Formula & System & Theory & Remark & Result \\
\hline
bare W(110) slab & bis(ethylcyclopentadienyl)ruthenium adsorbed on a full inhibitor layer of 3-hexyne (bound by hexyne → C6H9* + ½ H2; 3.4 per nm²), surface cell area 1.48 nm², p = 10 Pa & transition-state theory on optB88-vdW//r2SCAN+rVV10 & not checked against measurements; with estimated vibrations & log10(θ) at adsorption-desorption equilibrium for the intact molecule, 250 °C, reactions ignored -5.9 \\
methylated amorphous SiO2 (a model of SiOCH), with 2.8 Si-CH3 and 1.4 OH per nm² & bis(2,4-dimethylpentadienyl)ruthenium adsorbed on a full inhibitor layer of (dimethylamino)trimethylsilane (bound by SiMe3(NMe2) + H* → SiC3H9* + C2H7N; 0.7 per nm²), 1.45 nm² cell, gas at 10 Pa & transition-state theory on r2SCAN+rVV10 & not checked against measurements; one patch of a glass that a learned potential made; the slab may have a lower form; with estimated vibrations & log10(θ) at adsorption-desorption equilibrium for the intact molecule, 250 °C, reactions ignored -9.5 \\
TiN(100) (clean surface) & MoO2Cl2 adsorbed on a full inhibitor layer of HCOOH (bound by HCOOH → CHO2* + ½ H2; 5.6 per nm²), less one molecule per cell,, surface cell area 1.78 nm², p = 10 Pa & transition-state theory on optB88-vdW//r2SCAN+rVV10 & not checked against measurements; with estimated vibrations & log10(θ) at adsorption-desorption equilibrium for the intact molecule, 400 °C, reactions ignored -1.1 \\
bare Mo(110) slab & diethylzinc adsorbed on a full inhibitor layer of (dimethylamino)trimethylsilane (bound by SiMe3(NMe2) → SiC5H14N* + ½ H2; 2.0 per nm²), less one molecule per cell,, surface cell area 1.54 nm², p = 10 Pa & transition-state theory on r2SCAN+rVV10 & not checked against measurements; with estimated vibrations & log10(θ) at adsorption-desorption equilibrium for the intact molecule, 250 °C, reactions ignored 0.0 \\
bare Pt(111) & MoOF4 adsorbed, 1.07 nm² cell, gas at 10 Pa & transition-state theory on r2SCAN+rVV10 & its electronic state is in doubt & log10(θ) at adsorption-desorption equilibrium for the intact molecule, 250 °C, reactions ignored -6.3 \\
bare Ru(0001) & HfI4 adsorbed on a full inhibitor layer of acetylacetone (enol) (bound by Hacac → C5H7O2* + ½ H2; 2.5 per nm²), 1.57 nm² cell, gas at 10 Pa & transition-state theory on r2SCAN+rVV10 & not checked against measurements; with estimated vibrations & log10(θ) at adsorption-desorption equilibrium for the intact molecule, 250 °C, reactions ignored -7.6 \\
disordered RuO2 layer on Ru(0001), with 3.8 OH per nm² (a model of ruthenium's native oxide) & bis(ethylcyclopentadienyl)ruthenium adsorbed on a full inhibitor layer of (dimethylamino)trimethylsilane (bound by SiMe3(NMe2) + H* → SiC3H9* + C2H7N; 2.5 per nm²), less one molecule per cell,, 1.57 nm² cell, gas at 10 Pa & transition-state theory on rev-vdW-DF2//r2SCAN+rVV10 & not checked against measurements; its electronic state is in doubt; one patch of a glass that a learned potential made; with estimated vibrations & log10(θ) at adsorption-desorption equilibrium for the intact molecule, 250 °C, reactions ignored -7.9 \\
Si(110) slab with one H adsorbed on each Si atom of the top layer & Si2H6 adsorbed, surface cell area 1.25 nm², p = 10 Pa & transition-state theory on optB88-vdW//r2SCAN+rVV10 & not checked against measurements & log10(θ) at adsorption-desorption equilibrium for the intact molecule, 250 °C, reactions ignored -8.1 \\
bare amorphous Al2O3 & bis(ethylcyclopentadienyl)ruthenium adsorbed, 1.11 nm² cell, gas at 10 Pa & transition-state theory on r2SCAN+rVV10 & includes a rearrangement of the surface; one patch of a glass that a learned potential made & log10(θ) at adsorption-desorption equilibrium for the intact molecule, 250 °C, reactions ignored -0.2 \\
bare Cu(111) & HfCl4 adsorbed on a full inhibitor layer of acetic acid (bound by AcOH → C2H3O2* + ½ H2; 6.7 per nm²), 1.48 nm² cell, gas at 10 Pa & transition-state theory on optB88-vdW//r2SCAN+rVV10 & not checked against measurements; the inhibitors move aside, over an unknown barrier; with estimated vibrations & log10(θ) at adsorption-desorption equilibrium for the intact molecule, 250 °C, reactions ignored -3.8 \\
amorphous Si3N4 with 4.3 NH2 and 4.3 NH per nm² & MoCl5 adsorbed on a full inhibitor layer of acetic acid (bound by AcOH + NH2* → C2H3O2* + NH3; 4.3 per nm²), 1.16 nm² cell, gas at 10 Pa & transition-state theory on r2SCAN+rVV10 & not checked against measurements; one patch of a glass that a learned potential made; the slab has a lower form; with estimated vibrations & log10(θ) at adsorption-desorption equilibrium for the intact molecule, 400 °C, reactions ignored -8.9 \\
amorphous HfO₂ surface bearing 6.7 OH groups per nm² & tetrakis(tert-butoxo)hafnium adsorbed on a full inhibitor layer of aniline (bound by aniline + OH* → C6H6N* + H2O; 4.2 per nm²), surface cell area 1.19 nm², p = 10 Pa & transition-state theory on optB88-vdW//r2SCAN+rVV10 & not checked against measurements; crowded by its periodic images; one patch of a glass that a learned potential made; with estimated vibrations & log10(θ) at adsorption-desorption equilibrium for the intact molecule, 250 °C, reactions ignored -4.2 \\